hybrid DFT (HSE06) predicts that In substituting for Si in Mo6GaSi (space group Pm-3) (1 in 4) has an energy of substitution of 2.21 eV.

DFT-PBEsol gives As at the Se position (AsSe) in BaAg<sub>2</sub>SiSe<sub>2</sub>Te<sub>2</sub> (space group C2) (1 in every 8 substituted) an energy of substitution of 1.16 eV.

TM predicts that Mg at the vanadium position (Mg<sub>V</sub>) in α-vanadium pentoxide (1 in every 8 substituted) (remark: doubtful: it includes the strain energy of another functional's geometry) has an energy of substitution of 5.62 eV.

LAK gives Re substituting for V in Zn3V2O8 (space group Cmce) (1 in 4) (remark: doubtful: it includes the strain energy of another functional's geometry) an energy of substitution of 4.42 eV.

rev-vdW-DF2 gives Ge substituting for P in Ga2PSb (space group I-42d) (1 in 10) (remark: doubtful: it includes the strain energy of another functional's geometry) an energy of substitution of 1.05 eV.

optB86b-vdW predicts that Bi at the Si position (BiSi) in CuInSiO<sub>4</sub> (space group Imma) (1 in every 6 substituted) (remark: doubtful: it includes the strain energy of another functional's geometry) has an energy of substitution of 3.96 eV.

PET-OMAD-S (machine-learned potential) predicts that Zr at the Sn position (ZrSn) in chalcopyrite cadmium tin arsenide (space group I-42d) (1 in every 8 substituted) has an energy of substitution of -0.54 eV.

DFT (r2SCAN) gives C at the Si position (CSi) in Ca<sub>3</sub>SiO (space group Imma) (1 in every 6 substituted) an energy of substitution of 3.32 eV.

PET-OMAD-S (machine-learned potential) gives Nb at the Mo position (NbMo) in Ti<sub>2</sub>WMoC<sub>3</sub> (space group P1) (1 in every 4 substituted) an energy of substitution of -0.58 eV.

DFT-PBEsol gives Zn at the Mg position (ZnMg) in MgSc<sub>2</sub>SnO<sub>6</sub> (space group R3) (1 in every 4 substituted) an energy of substitution of 2.87 eV.

rVV10 predicts that Cl at the Se position (ClSe) (site 1 of 2) in Nb<sub>2</sub>MoSe<sub>2</sub>Te<sub>4</sub> (space group P3m1) (1 in every 8 substituted) (remark: doubtful: the cells may differ in a second way, such as a distortion that only some of them made, so their differences needn't come from the stated change) has an energy of substitution of 0.21 eV.

DFT (LDA) gives Ge substituting for Au in CuAuO2 (space group I4122) (1 in 8) (remark: doubtful: it includes the strain energy of another functional's geometry) an energy of substitution of -2.07 eV.

DFT-PBEsol gives Ti substituting for V in VWMoMn (space group F-43m) (1 in 8) (remark: doubtful) an energy of substitution of -0.39 eV.

DFT (r2SCAN) gives O substituting for Se (site 3 of 3) in MgCu2SiSe4 (space group Pmn21) (1 in 16) an energy of substitution of -1.91 eV.

r²SCAN+SOC predicts that Cu at the Au position (CuAu) (5-fold site) in Sr<sub>2</sub>Au<sub>3</sub>AgGa<sub>4</sub> (space group C222) (1 in every 9 substituted) (remark: doubtful: it includes the strain energy of another functional's geometry) has an energy of substitution of 0.91 eV.

vdW-DF-cx predicts that As at the Sn position (AsSn) in KSnH (space group P-1) (1 in every 12 substituted) (remark: doubtful: it includes the strain energy of another functional's geometry) has an energy of substitution of 0.32 eV.

hybrid DFT (HSE06) predicts that Sn at the Ge position (SnGe) (site 2 of 7) in Y<sub>4</sub>Ge<sub>7</sub> (space group P2<sub>1</sub>) (1 in every 28 substituted) (remark: doubtful: the cells may differ in a second way, such as a distortion that only some of them made, so their differences needn't come from the stated change) has an energy of substitution of 0.38 eV.

PET-OMAD-S (machine-learned potential) gives Lu at the Sc position (LuSc) in Sc<sub>2</sub>NO (space group R-3m) (1 in every 26 substituted) an energy of substitution of 1.22 eV.

hybrid DFT (HSE06) predicts that Ca substituting for Mg in MgCo2P2 (space group I4/mmm) (1 in 5) (remark: doubtful: it includes the strain energy of another functional's geometry) has an energy of substitution of -0.82 eV.

DFT (r2SCAN) gives Pb substituting for Ta in ScTa2Fe9 (space group C2/m) (1 in 6) (remark: doubtful: it includes the strain energy of another functional's geometry) an energy of substitution of 1.01 eV.

r²SCAN-L predicts that As at the Se position (AsSe) (site 1 of 7) in Pt<sub>4</sub>Se<sub>7</sub>Te (space group P3m1) (1 in every 21 substituted) (remark: doubtful: it includes the strain energy of another functional's geometry) has an energy of substitution of 0.27 eV.

SevenNet-l3i5 (machine-learned potential) predicts that Ru at the Co position (RuCo) (next to 4 Al, 4 Co and 4 Ta) in TaNbCo<sub>3</sub>Al<sub>3</sub> (space group P4mm) (1 in every 12 substituted) has an energy of substitution of -0.30 eV.

hybrid DFT (HSE06) gives Ag substituting for Pd in ZrPdAs (space group P63/mmc) (1 in 12) (remark: doubtful: it includes the strain energy of another functional's geometry) an energy of substitution of 2.04 eV.

DFT (r2SCAN) predicts that Ni substituting for Pt (next to 8 Pt and 4 V) in V2Pt3 (space group I4/mmm) (1 in 15) has an energy of substitution of 0.64 eV.

DFT (LDA) gives Sb at the Te position (SbTe) (site 3 of 4) in Cd<sub>3</sub>Hg<sub>3</sub>S<sub>2</sub>Te<sub>4</sub> (space group Pm) (1 in every 8 substituted) (remark: doubtful: it includes the strain energy of another functional's geometry) an energy of substitution of 1.11 eV.

DFT (LDA) predicts that Nb at the Pt position (NbPt) in 1T-platinum disulfide (1 in every 9 substituted) (remark: doubtful: it includes the strain energy of another functional's geometry) has an energy of substitution of -0.50 eV.

DFT (LDA) predicts that C substituting for S (3-fold site) in chalcostibite CuSbS2 (space group Pnma) (1 in 16) (remark: doubtful: it includes the strain energy of another functional's geometry) has an energy of substitution of 4.45 eV.

MACE-MPA-0 (machine-learned potential) gives Sb at the Nb position (SbNb) (site 5 of 5) in Nb<sub>5</sub>CrCN<sub>5</sub> (space group Pm) (1 in every 10 substituted) (remark: not the ground state) an energy of substitution of 4.84 eV.

DFT (r2SCAN) predicts that Sb at the S position (SbS) (next to 2 Cr) in LaCrS<sub>3</sub> (space group Pnma) (1 in every 24 substituted) has an energy of substitution of 3.06 eV.

DFT (LDA) gives Pb at the Ag position (PbAg) in AgHg<sub>2</sub>AlTe<sub>4</sub> (space group I-42m) (1 in every 4 substituted) (remark: doubtful: it includes the strain energy of another functional's geometry) an energy of substitution of 0.64 eV.

DFT (r2SCAN) gives Au at the Cu position (AuCu) (site 2 of 2) in BaSrCu (space group P1) (1 in every 12 substituted) an energy of substitution of -1.47 eV.

DFT (r2SCAN) gives P at the As position (PAs) (site 5 of 6) in Ga<sub>2</sub>AlB<sub>3</sub>As<sub>6</sub> (space group P1) (1 in every 24 substituted) an energy of substitution of -0.32 eV.